| crystal | symmetry | system | method | remark | result |
|---|---|---|---|---|---|
| NaGeSbO₅ | C2/c | substitutional gallium impurity at the germanium site, 1 out of 6 | r²SCAN | - | lattice constant a 6.766 Å; lattice constant b 8.939 Å; lattice constant c 7.290 Å; mean distance from the doped site to its 4 nearest neighbours 1.833 Å; change in volume per atom 0.932 % |
| CaCuSn | P4/nmm | (100) surface, 6.7 Å film | r2SCAN+D3(BJ)-ATM | doubtful | density of states within about 0.2 eV of the Fermi level 0.597 states/eV per atom |
| ordered Sn₀.₅Ge₀.₅Se₀.₅Te₀.₅ | R3m | - | MACE-MPA-0 (machine-learned potential) | - | energy of formation -0.27 eV/atom |
| Ir-Sn compound IrSn | P-3m1 | substitutional antimony impurity at the tin site, 1 out of 18 | PET-OMAD-S (machine-learned potential) | - | substitution energy -0.08 eV |
| GaAl₄N₂As₃ | R3m | (11-20) facet, 5.5 Å thick layer | PBEsol | doubtful: the cells may differ in a second way, such as a distortion that only some of them made, so their differences needn't come from the stated change | electron affinity 4.67 eV |
| Mg-La-Pd compound Mg₁₀LaPd₂ | P-1 | neutral palladium monovacancy, 26-atom supercell, referenced to the pure elements | mBEEF | doubtful: it includes the strain energy of another functional's geometry | defect formation energy 2.78 eV |
| AlB₂NSb₂ | Cm | - | HSE06 | doubtful: the average over energy may be far from the value at the Fermi level itself, and can even change the other way | density of states within about 0.4 eV of the Fermi level 0.037 states/eV per atom |
| titanium gallium carbide (Ti₂GaC) | R-3m | (11-20) facet, 9.1 Å thick layer | PBEsol | - | surface energy 2.65 J/m2 |
| elpasolite Rb₂NaErF₆ | - | - | PBEsol | - | lattice constant a 8.824 Å |
| LaPdSi | I41md | Gd substituting for La, 25% Gd | r²SCAN | - | density of states within about 0.4 eV of the Fermi level 0.589 states/eV per atom; spin polarisation near the Fermi level 2.65 %; net spin moment of the cell 7.226 μB; largest spin moment on one atom 7.145 μB |
| Zr-Cu-Ga compound ZrCuGa | F-43m | - | PET-OMAD-S (machine-learned potential) | - | bulk modulus 115 GPa |
| Ti-Ta compound TiTa₅ | P2₁/m | (010) facet, 9.2 Å thick layer | r²SCAN | - | density of states within about 0.2 eV of the Fermi level 1.409 states/eV per atom |
| ordered Zr₀.₇₅Ti₀.₂₅SiO₄ | C2 | - | PBEsol | doubtful: it relaxed to a cell whose proportions differ from the given one's by over 8% | volume 9.5 Å³/atom |
| yttrium tantalum oxide (Y₃TaO₇) | Cmcm | - | DD-RSH-CAM | - | calculated widest gap near the Fermi level 6.542 eV; calculated gap between filled and empty levels 6.542 eV |
| strontium nickel hydride (Sr₂NiH₅) | I4mm | neutral strontium monovacancy, periodic cell with 32 atoms | PBEsol | - | density of states within about 0.4 eV of the Fermi level 0.197 states/eV per atom |
| Sr-Ag-In compound Sr₂Ag₂In | C2/c | - | PET-MAD-S 1.6 (machine-learned potential) | - | volume 28.5 Å³/atom |
| Y2CuGe6 | Amm2 | (010) surface, 8.0 Å film | LDA | doubtful: it includes the strain energy of another functional's geometry | surface energy 1.14 J/m2 |
| palladium tantalum telluride (PdTa₂Te₆) | C2/m | - | HSE06 | - | calculated band gap 0.00 eV |
| Mg-Y-Au-Ga compound Mg₃Y₃Au₂Ga | P-62m | (10-10) facet, 13.1 Å thick layer | optB88-vdW | doubtful: it includes the strain energy of another functional's geometry | surface energy 1.36 J/m2 |
| B27 TiSi | - | substitutional cadmium impurity at the silicon site, 1 out of 16 | r2SCAN+SOC | doubtful: it includes the strain energy of another functional's geometry | substitution energy 2.65 eV |
| lanthanum tungsten carbide (LaW₈C₉) | R3m | far configuration | r²SCAN | doubtful | interaction energy of the pair (negative for attraction) -0.935 eV |
| ZnIn2SnSb4 | I-42m | (100) surface, 16.0 Å film | PBEsol | - | ionization energy 4.87 eV |
| Ba5NbN4F2 | Amm2 | P substituting for N (4-fold site), 1 in 16 | r²SCAN | doubtful | substitution energy -0.05 eV |
| Ta-Mn compound Ta₄Mn | I4/m | (100) facet, 10.8 Å thick layer | HSE06 | - | calculated band gap 0.00 eV |
| NaBrF₂ | P6₃/mmc | substitutional iodine impurity at the bromine site, 1 out of 8 | r²SCAN | - | substitution energy -0.28 eV |
| Mn-Pt compound MnPt₇ | I4/mmm | substitutional magnesium impurity at the manganese site, 1 out of 4 | PBEsol | - | density of states within about 0.4 eV of the Fermi level 1.050 states/eV per atom; spin polarisation near the Fermi level 1.03 %; largest spin moment on one atom 3.955 μB |
| Pd20Te7 | R-3 | Se substituting for Te (12-fold site), 1 in 14 | HSE06 | - | density of states within about 0.4 eV of the Fermi level 0.333 states/eV per atom |
| strontium magnesium zinc germanide (SrMgZnGe₂) | I-4m2 | (100) facet, 10.9 Å thick layer | HSE06 | - | calculated band gap 0.00 eV |
| Sb₄As₂S₃ | C2/m | - | SevenNet-l3i5 (machine-learned potential) | doubtful: it relaxed to a cell whose proportions differ from the given one's by over 8% | energy of formation -0.11 eV/atom |
| In3Ga2PSb4 | Imm2 | (100) surface, 6.6 Å film | r²SCAN | - | electron affinity 4.52 eV |
| MgGa₂S₂Se₂ | P1 | - | HSE06 | - | mean electron mass 0.24 m_e |
| KAg₃Cl₅F | Amm2 | - | r²SCAN | - | energy of formation -1.00 eV/atom |